Within DFT-r2SCAN, zinc silicate phase III is found to have a first-order pressure coefficient of the electronic gap of 29.2 meV/GPa, a calculated ∂Eg/∂(ln V) of -2.53 eV, a calculated rate of change of the minimum vertical gap with the natural logarithm of volume of -2.53 eV and a bulk modulus under hydrostatic loading of 86.6 GPa.
C₈H₇BrN₄ (space group Pca2₁) was studied in r2SCAN+rVV10, where its mean net atomic charge of C from Bader analysis equals 0.15 e, its mean net atomic charge of H from Bader analysis equals 0.09 e, its mean net atomic charge of N from Bader analysis equals -0.43 e and its mean net atomic charge of Br from Bader analysis equals -0.07 e.
Within r2SCAN+rVV10, KPrSiSe₄ (space group P2₁) is found to have a K 3p electron count per atom (filled states) of 6.0, a band center ε_3p − E_VBM of occupied K states of -13.22 eV, a Pr 5d electron count per atom (filled states) of 1.8, a Si 3p electron count per atom (filled states) of 2.3, a Se 4p electron count per atom (filled states) of 4.7 and a band center ε_4p − E_VBM of occupied Se states of -1.81 eV.
Fe₇Co (space group C2/m) was studied in DFT-r2SCAN, where its worst-axis resistivity scaling figure of merit ρ0 × λ equals 10.6 ×10⁻¹⁶ Ω m² and its spin polarisation of the current equals 59 %.
Within DFT-HSE06, Cs₂SnVBr₆ (space group Fm-3m) is found to have a maximum absolute site-projected moment within V spheres of 2.60 μ_B.
Within DFT-r2SCAN, Sc₄PdInGa₂ (space group R-3m) is found to have a Vzz(Pd) of 3.56 ×10²¹ V/m², a Pd quadrupolar asymmetry parameter ηQ of 0.00, an absolute value of the nuclear quadrupole coupling constant of palladium of 56.9 MHz, a highest-frequency Pd NQR line of 17.1 MHz, a Vzz(In) of -2.50 ×10²¹ V/m² and an In quadrupolar asymmetry parameter ηQ of 0.00.
Within DFT-r2SCAN, Hf₂FeAs₂ (space group P6₃/mmc) is found to have a magnetic moment per atom of 0.00 μ_B/atom.
Hf₆GaAs₂ (space group P-62m) was studied in DFT-r2SCAN, where its absorptive part of the interband relative permittivity at 3 eV equals 9.8 and its absorptive part of the interband relative permittivity at 5 eV equals 10.
Within DFT-r2SCAN, AgRuF5 (space group C2/c) is found to have a calculated direct gap Eg^dir of 0.77 eV.
Within DFT-r2SCAN, NaLiTa2Se4 (space group P-3m1) is found to have a Vzz(Na) of -0.76 ×10²¹ V/m², a Na quadrupolar asymmetry parameter ηQ of 0.00, an absolute value of the nuclear quadrupole coupling constant of sodium of 1.91 MHz, a highest-frequency Na NQR line of 0.956 MHz, a Vzz(Li) of -0.048 ×10²¹ V/m² and a Li quadrupolar asymmetry parameter ηQ of 0.00.
Within r2SCAN + SOC, NaInSiS₄ (space group Cmcm) is found to have a valence-band spin splitting of 0.00 meV, a linear spin-splitting coefficient for holes of 0.00 eV Å, a conduction-band spin splitting of 0.00 meV and a coefficient α of the linear-in-k spin splitting in the conduction band of 0.00 eV Å.
Zr4Ru7Si6 (space group Im-3m) was studied in DFT-r2SCAN, where its colour parameter L* equals 81, its CIE a* equals -3, its CIELAB b* equals 5 and its CIELAB chroma C* equals 6.
Within DFT-r2SCAN, MnIr₂Ga₈ (space group C2/m) is found to have a Vzz(Mn) of 4.84 ×10²¹ V/m², a Mn quadrupolar asymmetry parameter ηQ of 0.49, an absolute value of the nuclear quadrupole coupling constant of manganese of 38.6 MHz and a highest-frequency Mn NQR line of 11.1 MHz.
Within DFT-r2SCAN, PtAu3 (space group C2/m) is found to have a 44 component of the elastic stiffness tensor in Voigt notation of 40.3 GPa, a 55 component of the elastic stiffness tensor in Voigt notation of 32.4 GPa, a 66 component of the elastic stiffness tensor in Voigt notation of 26.2 GPa, a 15 component of the elastic stiffness tensor in Voigt notation of 6.8 GPa, a 25 component of the elastic stiffness tensor in Voigt notation of 8.1 GPa and a 35 component of the elastic stiffness tensor in Voigt notation of -14.4 GPa.
TiIr₂Zn (space group Fm-3m) was studied in DFT-r2SCAN, where its ΔEf equals -0.80 eV per atom.
Within DFT-r2SCAN, CaTi₄N₆ (space group Cmcm) is found to have a ΔEf of -1.68 eV per atom.